First-principles data

Formula & Symmetry & System & Theory & Remark & Density of states within about 0.2 eV of the Fermi energy [states/eV per atom] \\
\hline
Sc5Pt4Zn & P4/mmm & (110) surface, 9.4 Å film & DFT (PBEsol) & - & 0.669 \\
hexagonal calcium palladium indium germanide (Ca$_3$Pd$_2$In$_3$Ge) & P$\bar{6}$2m & - & HSE12s & doubtful & 0.319 \\